clean Si(001)-(2×1) with a top layer of Ge, reaction Si2H6(g) → SiH3* + SiH3* (dissociative adsorption; the two halves go to neighbouring atoms of two dimers in one row) at whichever two nearby dimer atoms give the lowest path (bare Ge and bare Ge), 2.36 nm² cell by transition-state theory on rev-vdW-DF2//r2SCAN+rVV10 (remark: r2SCAN+rVV10 missed its lab check on barriers; a lower path may exist) => log10 of the rate constant of crossing the barrier in s⁻¹ (from the adsorbed state, 800 °C) 7.3, log10 of the rate constant of crossing the barrier in s⁻¹ (from the adsorbed state, 1000 °C) 8.0